Formula, Symmetry, Case, Functional, Remark, Result
Hf3SiNb2N6, P-3m1, +1.5% uniaxial strain along [11-20], revPBE, -, density of states N(E) averaged over approximately E_F ± 0.4 eV 0.335 states/eV per atom
HfW3Se5Te3, "Pm, monoclinic", -, DFT (LDA), -, density of states N(E) averaged over approximately E_F ± 0.4 eV 0.353 states/eV per atom
Mn5CdSe, P4/mmm, -0.8% biaxial strain in the (001) plane, DFT-PBEsol, -, density of states N(E) averaged over approximately E_F ± 0.4 eV 0.813 states/eV per atom; highest spin magnetic moment among all atomic sites 3.136 Bohr magnetons; energy relative to the unstrained structure 1.161 meV atom⁻¹; mean in-plane normal stress in the tension-positive convention -1.504 GPa
Nb2ZrTi3N6, "P3m1, trigonal", -, DFT-PBE, -, density of states N(E) averaged over approximately E_F ± 0.4 eV 0.440 states/eV per atom
ScMg4Ca, "P-6m2, hexagonal", -, DFT-PBEsol, -, density of states N(E) averaged over approximately E_F ± 0.4 eV 0.944 states/eV per atom
WSeTe, "Pm, monoclinic", +1% biaxial strain parallel to (001), optB88-vdW, -, density of states N(E) averaged over approximately E_F ± 0.4 eV 0.298 states/eV per atom; energy relative to the unstrained structure 3.092 meV atom⁻¹; mean in-plane normal stress in the tension-positive convention 1.745 GPa
C14 Fe2Sc, -, spin-restricted, AM05, -, density of states N(E) averaged over approximately E_F ± 0.4 eV 1.495 states/eV per atom
pyrite-type platinum diantimonide, -, -, rev-vdW-DF2, -, density of states N(E) averaged over approximately E_F ± 0.4 eV 0.206 states/eV per atom
VMo2WS8, "Pmm2, orthorhombic", +1.5% biaxial strain parallel to (001), DFT (LDA), -, density of states N(E) averaged over approximately E_F ± 0.4 eV 0.245 states/eV per atom
ordered Co2Si0.25Ge0.75, "P-6m2, hexagonal", at 5 GPa, LAK, -, density of states N(E) averaged over approximately E_F ± 0.4 eV 0.844 states/eV per atom
PdPt7GeSi7, "Pm, monoclinic", +0.75% [001] uniaxial strain, rev-vdW-DF2, -, density of states N(E) averaged over approximately E_F ± 0.4 eV 0.279 states/eV per atom
TiCo4Ni3Si4, Pm, -, DFT-PBEsol, -, density of states N(E) averaged over approximately E_F ± 0.4 eV 0.703 states/eV per atom
W2MoN3, "P-62c, hexagonal", -, TPSS, -, density of states N(E) averaged over approximately E_F ± 0.4 eV 0.561 states/eV per atom
Cu2SiO4, I41/amd, +1.5% uniaxial strain along [001], DFT-PBEsol, doubtful, density of states N(E) averaged over approximately E_F ± 0.4 eV 0.275 states/eV per atom; uniaxial stress σ (positive in tension) 0.155 GPa
simple cubic tin, -, -, PBEsol+D3(BJ), -, density of states N(E) averaged over approximately E_F ± 0.4 eV 0.526 states/eV per atom
Nb4CN3, "C2/m, monoclinic", C2/m site ordering, DFT-PBEsol, -, density of states N(E) averaged over approximately E_F ± 0.4 eV 0.334 states/eV per atom